compound & symmetry & system & theory & remark & result \\
\hline
ScSi (021) & Cmcm & outer planes as cut: Sc/Si/Si/Sc at depths of 0.0/1.1/1.6/2.8 Å, axes: 4.0 × 9.9 × 3.7 Å & optB88-vdW//rev-vdW-DF2 & not checked against measurements & γ$_{surf}$ 1.96 J/m² \\
non-crystalline In-Ga oxide of metal composition In:Ga = 3:1 & - & In atom (bonded to 6 O; 2.93 Å from the defect) at interstitial H (charge +1; as a hydroxyl; nearest metals In at 2.4 Å, Ga at 2.6 Å, In at 2.7 Å, In at 2.9 Å and Ga at 3.2 Å) & r²SCAN & not checked against measurements; a learned potential made the glass; without the cell's charged background, about 0.2 eV higher per unit of positive charge; with the core hole its sign may differ & In 1s XPS binding energy shift (initial-state approximation) referenced to the mean of all In sites in the defect-free film 0.09 eV; In 1s binding energy shift in the initial-state approximation, relative to the same atom without the defect 0.05 eV \\
aq. reaction producing CH$_4$ + Si(ONH$_2$)(OSiH$_3$)$_3$ from Si(CH$_3$)(OSiH$_3$)$_3$ + NH$_2$OH & - & undissociated molecules at 1 mol/L in pure water, no explicit solvent & r²SCAN-D4/SMD//B3LYP-D4 & checked against only a few measurements & reaction free energy at 25 °C -87.2 kJ/mol \\
the reaction CCHCHC* → CHCHC* + C* on Si-terminated C54-TiSi2(111) & - & - & harmonic transition-state theory on rev-vdW-DF2 & this method missed its lab check on barriers; the surface itself rearranges; a much lower path may exist & log10 of the rate constant of the forward reaction in s⁻¹ at 200 °C 1.5; log10 of the rate constant of the forward reaction in s⁻¹ at 300 °C 3.6; log10 of the rate constant of the forward reaction in s⁻¹ at 400 °C 5.1; log10 of the reverse rate coefficient in s⁻¹ per surface site at 300 °C, for unit coverages of the reacting species 2.1 \\